Calculated properties

crystal, system, method, remark, net number of Ir atoms deposited per unit area per cycle at 200 °C [atoms/nm²]
"thermal ALD of Ir on Ir(111) from Ir(CH2CHCH2)3, then O2", "doses: 10 Pa for 2 s then 100 Pa for 10 s, with 5 s purges", a mean-field microkinetic model on optB88-vdW//rev-vdW-DF2 (worse than guessing on published processes), "this model missed its lab check; the precursor already loosens a ligand as it lands; the model has no sink for the precursor's carbon, so any that stays limits growth; self-limited growth", 1.9